{"formula": "CrF2 (chromium(II) fluoride)", "sg": "P2_1/c", "case": "-1.2% (100) biaxial strain", "xc": "PBE+D3(BJ)", "lowest optical phonon at the zone centre (negative if imaginary) [cm⁻¹]": 66.71}
{"formula": "ordered Hf0.5Zr0.5N", "sg": "P4/mmm", "case": "ε_[100] = +2%, uniaxial", "xc": "GGA-PBEsol", "lowest optical phonon at the zone centre (negative if imaginary) [cm⁻¹]": 174.4}
{"formula": "stannite-type CZTSe", "case": "pressurized to 4 GPa", "xc": "MACE-MPA-0 (machine-learned potential)", "lowest optical phonon at the zone centre (negative if imaginary) [cm⁻¹]": 49.29}
{"formula": "Ga2AlAs3", "sg": "Imm2", "case": "-1% (001) biaxial strain", "xc": "PET-OMAD-S+D3(BJ) (machine-learned potential)", "lowest optical phonon at the zone centre (negative if imaginary) [cm⁻¹]": 67.64}
{"formula": "TlGaZr2O6", "sg": "Amm2", "xc": "SevenNet-0 (machine-learned potential)", "lowest optical phonon at the zone centre (negative if imaginary) [cm⁻¹]": -42.39}
{"formula": "cubic lithium sulfide", "case": "+1% (001) biaxial strain", "xc": "GGA-PBEsol", "lowest optical phonon at the zone centre (negative if imaginary) [cm⁻¹]": 324.8, "mean electronic relative permittivity": 3.953, "long-wavelength refractive index (mean over directions)": 1.988, "birefringence (extraordinary less ordinary index)": -0.003}
{"formula": "ordered Cs0.25K0.75Cl", "sg": "Pm-3m", "case": "+1.6% (001) biaxial strain", "xc": "CHGNet 0.3.0 (machine-learned potential)", "lowest optical phonon at the zone centre (negative if imaginary) [cm⁻¹]": 26.93}
{"formula": "Hf4In2CN", "sg": "P-3m1", "xc": "PET-OMat-S (machine-learned potential)", "lowest optical phonon at the zone centre (negative if imaginary) [cm⁻¹]": 45.21}
{"formula": "Pb2MgSe2Te", "sg": "P-3m1", "xc": "vdW-DF-C09", "lowest optical phonon at the zone centre (negative if imaginary) [cm⁻¹]": 53.37}
{"formula": "HfO2 (hafnium oxide)", "sg": "P4_2/nmc", "case": "shear strain of +3% between the [001] and [100] directions", "xc": "PET-OMat-S (machine-learned potential)", "lowest optical phonon at the zone centre (negative if imaginary) [cm⁻¹]": 56.15}
{"formula": "wurtzite indium phosphide", "xc": "Vashishta (force field)", "lowest optical phonon at the zone centre (negative if imaginary) [cm⁻¹]": 78.58}
{"formula": "L10 AuAg", "sg": "P4/mmm", "case": "ε_[100] = -1.5%, uniaxial", "xc": "PBE+D3(BJ)", "lowest optical phonon at the zone centre (negative if imaginary) [cm⁻¹]": 98.06}
{"formula": "K2TaNbO6", "sg": "P4/mmm", "case": "shear strain of +2.4% between the [100] and [001] directions", "xc": "GGA-PBEsol", "lowest optical phonon at the zone centre (negative if imaginary) [cm⁻¹]": -172.3, "mean electronic relative permittivity": 6.026, "long-wavelength refractive index (mean over directions)": 2.455, "expt.": "KTa0.5Nb0.5O3 (alloy): refractive index = 2.275 (film, at 488 nm)"}
{"formula": "WS2 (tungsten disulfide)", "case": "nanosheet, isotropic in-plane strain of +2%", "xc": "GGA-PBEsol", "lowest optical phonon at the zone centre (negative if imaginary) [cm⁻¹]": 290.7}
{"formula": "HfSc3N4", "sg": "Pm-3m", "xc": "GGA-PBEsol", "lowest optical phonon at the zone centre (negative if imaginary) [cm⁻¹]": 200.7}
{"formula": "rock-salt ScN", "sg": "Fm-3m", "case": "-3% biaxial strain in the (001) plane", "xc": "LDA", "lowest optical phonon at the zone centre (negative if imaginary) [cm⁻¹]": 228.0}
{"formula": "InN (indium nitride)", "case": "+0.5% (0001) biaxial strain", "xc": "PBE+D3", "lowest optical phonon at the zone centre (negative if imaginary) [cm⁻¹]": 82.90}
{"formula": "Sc3Ga5BAl3N12", "sg": "P31m", "case": "-2% (10-10) biaxial strain", "xc": "GGA-PBEsol", "lowest optical phonon at the zone centre (negative if imaginary) [cm⁻¹]": 82.70}
{"formula": "CdCl2-type CoCl2", "sg": "R-3m", "xc": "LDA", "lowest optical phonon at the zone centre (negative if imaginary) [cm⁻¹]": 162.2}
{"formula": "B2 RuAl", "sg": "Pm-3m", "case": "-1.5% biaxial strain in the (111) plane", "xc": "PET-MAD-S 1.6 (machine-learned potential)", "lowest optical phonon at the zone centre (negative if imaginary) [cm⁻¹]": 312.2}
{"formula": "GaN (gallium nitride)", "case": "-1.5% (0001) biaxial strain", "xc": "r²SCAN+D3(BJ)-ATM", "lowest optical phonon at the zone centre (negative if imaginary) [cm⁻¹]": 140.2, "mean electronic relative permittivity": 5.324, "long-wavelength refractive index (mean over directions)": 2.307, "expt.": "unstrained GaN (P63mc): refractive index = 2.32 (at 1550 nm); unstrained GaN (hexagonal, P63mc): electronic permittivity = 5.35 (298 K)"}
{"formula": "CoPtNi2Si4", "sg": "Pm", "xc": "SevenNet-l3i5 (machine-learned potential)", "lowest optical phonon at the zone centre (negative if imaginary) [cm⁻¹]": 94.84}
{"formula": "NaCl (sodium chloride)", "case": "ε_[111] = +1.5%, uniaxial", "xc": "GGA-PBEsol", "lowest optical phonon at the zone centre (negative if imaginary) [cm⁻¹]": 167.4, "mean electronic relative permittivity": 2.565, "long-wavelength refractive index (mean over directions)": 1.601, "birefringence (extraordinary less ordinary index)": 0.003, "expt.": "unstrained NaCl (Fm-3m): electronic permittivity = 2.25 (table mostly at 300 K), refractive index = 1.54 (visible)"}
{"formula": "Sn2GeSe6", "sg": "P-31m", "case": "(0001)-plane biaxial strain: +2.4%, cell clamped out of plane", "xc": "r²SCAN+D3(BJ)", "lowest optical phonon at the zone centre (negative if imaginary) [cm⁻¹]": 56.84}